DFT results

| Crystal | Space group | System | Theory | Result |
|---|---|---|---|---|
| B1 O3 Ru1 | R3̄c | temperature: 300, mass of: Ru, mass: 69.7 | Boltzmann equation in the hybrid HSE06, with Ru's mass set to 69.7 | HSE06-BTE average phonon linewidth normalized by frequency at 300 K with mass substitution on one element 0.44 %; coherence fraction κC/κL at 300 K (HSE06 phonon BTE, one element's mass changed) 0.64 %; Γ_4ph/Γ_total of heat-carrying modes (300 K, BTE, HSE06, modified mass for one element) 2.4 %; Λ50% of κL accumulation (300 K, BTE, HSE06, one element's mass changed) 108.0 nm |
| SrBeAsH | P3m1 | temperature: 300, grain: 50 | Boltzmann equation in PET-MAD, on a structure that the potential relaxed and DFT didn't | κC/(κP + κC) at 300 K (phonon BTE, ML potential) 0.28 %; four-phonon scattering rate normalized to the total rate for heat-carrying phonons at 300 K (BTE with MLP force constants) 25.2 %; mean free path above which phonons carry half of the heat at 300 K (Boltzmann transport, machine-learned potential) 45.3 nm; lattice thermal conductivity κa at 300 K (Boltzmann transport, ML potential) 18.66 W/(m·K); lattice thermal conductivity κb at 300 K from BTE calculations with an ML potential 18.66 W/(m·K); c-axis lattice thermal conductivity at 300 K from the Boltzmann transport equation with a machine-learned potential 11.36 W/(m·K) |